First-principles data

* Al3 Ga3 La2 Pd4 in P6/mmm, No. 191: r²SCAN (remark: doubtful: it includes the strain energy of another functional's geometry) formation enthalpy -0.85 eV atom⁻¹
* Co4 Lu1 Y1 in F$\bar{4}$3m, No. 216, FM ordering: PBEsol (remark: doubtful: it includes the strain energy of another functional's geometry) formation enthalpy -0.23 eV atom⁻¹
* Ni2HgSn in P-6m2: PET-OMat-S (machine-learned potential) formation enthalpy -0.08 eV atom⁻¹
* NaPb2O6I in Fm-3m: MACE-MPA-0 (machine-learned potential) formation enthalpy -1.08 eV atom⁻¹
* W3MoSi8 in C2/m: PBEsol formation enthalpy -0.49 eV atom⁻¹
* Co1 Rh1 Ru1 Ta1 in Pmmm, No. 47: PET-OMat-S (machine-learned potential) formation enthalpy -0.32 eV atom⁻¹
* alpha-mercury(I) molybdate: AM05 (remark: doubtful: it includes the strain energy of another functional's geometry) formation enthalpy -1.24 eV atom⁻¹
* CoPd3Si4 in Pm: optB88-vdW (remark: doubtful: it includes the strain energy of another functional's geometry) formation enthalpy -0.42 eV atom⁻¹
* titanium(II) telluride in F$\bar{4}$3m, No. 216: SevenNet-0 (machine-learned potential) formation enthalpy -0.04 eV atom⁻¹
* nickel ditelluride in Pa$\bar{3}$, No. 205: revTPSS (remark: doubtful: it includes the strain energy of another functional's geometry) formation enthalpy -0.18 eV atom⁻¹ [measured: NiTe2 (P-3m1): formation enthalpy -21 kcal/mol, or -0.304 eV/atom (298 K)]
* La4 O9 Y2 in R3, No. 146: LDA (remark: doubtful: it includes the strain energy of another functional's geometry) formation enthalpy -3.83 eV atom⁻¹
* Al1 Ga1 In4 N6 in Cm, No. 8: PBE (remark: doubtful: it includes the strain energy of another functional's geometry) formation enthalpy -0.15 eV atom⁻¹
* Cl6 Cs2 Ge1 Sn1 in P4/mmm, No. 123: MACE-MPA-0 (machine-learned potential) formation enthalpy -1.50 eV atom⁻¹
* MgZn3O4 in Amm2: r²SCAN formation enthalpy -1.95 eV atom⁻¹
* LaBiAl2O6 in I-42m: SevenNet-0 (machine-learned potential) formation enthalpy -2.71 eV atom⁻¹
* O8 Ta2 Ti1 Zr1 in Pmm2, No. 25: SCAN (remark: doubtful: it includes the strain energy of another functional's geometry) formation enthalpy -3.08 eV atom⁻¹
* Ba1 Hf1 Zn2 in P4/mmm, No. 123: r²SCAN formation enthalpy -0.07 eV atom⁻¹
* Ca1 O12 Pb1 Sb4 in P$\bar{3}$1m, No. 162: PBE formation enthalpy -1.40 eV atom⁻¹
* La1 Na1 O6 Zr2 in I$\bar{4}$2m, No. 121: BLYP formation enthalpy -3.39 eV atom⁻¹
* TaMnNiAl in F-43m: SevenNet-0 (machine-learned potential) formation enthalpy -0.39 eV atom⁻¹
* BaLaPd4As4 in C2/m: SevenNet-l3i5 (machine-learned potential) formation enthalpy -0.85 eV atom⁻¹
* La1 O2 S2 Ta1 in R$\bar{3}$m, No. 166: PBEsol formation enthalpy -1.87 eV atom⁻¹
* Pb2TiMnO6 in P4/mmm: PBE (remark: doubtful: it includes the strain energy of another functional's geometry) formation enthalpy -1.82 eV atom⁻¹
* Au2 Li1 in Cmmm, No. 65: SevenNet-l3i5 (machine-learned potential) formation enthalpy -0.34 eV atom⁻¹
* Ba1 O6 Pb1 Ti2 in Amm2, No. 38: MACE-MPA-0 (machine-learned potential) formation enthalpy -2.85 eV atom⁻¹
* Bi1 O2 S2 Sb1 in Cmmm, No. 65: r²SCAN (remark: doubtful: it includes the strain energy of another functional's geometry) formation enthalpy -0.53 eV atom⁻¹
* Ca1 O2 Zn1 in R3m, No. 160: r²SCAN formation enthalpy -2.21 eV atom⁻¹
* GeHf2N4 in Pm: PBEsol formation enthalpy -1.01 eV atom⁻¹
* Ga4 Ho1 Ni1 in Cmcm, No. 63: PBE formation enthalpy -0.53 eV atom⁻¹
* Hg1 Nd1 Ni5 in Pnma, No. 62: PBE formation enthalpy -0.19 eV atom⁻¹
* Sc3AlN4 in Cmmm: r²SCAN (remark: doubtful: it includes the strain energy of another functional's geometry) formation enthalpy -1.93 eV atom⁻¹
* Ga4 Pb1 Si1 in R3m, No. 160: r²SCAN+rVV10 (remark: doubtful: it includes the strain energy of another functional's geometry) formation enthalpy 0.19 eV atom⁻¹